{"formula": "Bi4Si3S12", "sg": "I-43d", "xc": "r²SCAN+rVV10", "shear modulus [GPa]": 24, "Young's modulus [GPa]": 56}
{"formula": "CaCu3Al2", "sg": "P6/mmm", "xc": "r2SCAN meta-GGA", "shear modulus [GPa]": 54, "Young's modulus [GPa]": 136}